Simulation summary

| compound | symmetry | system | functional | remark | result |
|---|---|---|---|---|---|
| CuAg$_{2}$SbTe$_{4}$ | I-42m, no. 121 | (100) surface plane, thickness t = 6.2 Å | r2SCAN | - | surface energy 0.38 J/m2 |
| AuBa$_{2}$P | Fm-3m, no. 225 | (110) surface plane, thickness t = 11.0 Å | HSE06 | - | ionization energy 3.16 eV |
| ScI$_{3}$ | R-3, no. 148 | freestanding sheet, number of layers: 3 | HISS | - | ionization energy 7.26 eV |
| HfAu6In | C2/m | - | r²SCAN+SOC | - | density of states within about 0.4 eV of the Fermi level 0.245 states/eV per atom |
| Ta$_{2}$CS$_{2}$ | - | vanadium dopant on a Ta site in a sheet, 1 of 14 replaced | HSE06 | doubtful | work function 5.56 eV |
| TiNi5Si | P4/mmm | neutral Si-on-Ti antisite, 28-atom cell, from the pure elements | HSE06 | doubtful: it includes the strain energy of another functional's geometry | formation energy 0.02 eV |
| Al$_{6}$AuBa | P4/mmm, no. 123 | neutral Al interstitial, 32-atom supercell | PBEsol | - | density of states within about 0.4 eV of the Fermi level 0.278 states/eV per atom |
| Li3SbNi2O6 | C2/m | (010) surface, 13.4 Å film | HSE06 | - | electron affinity 2.34 eV |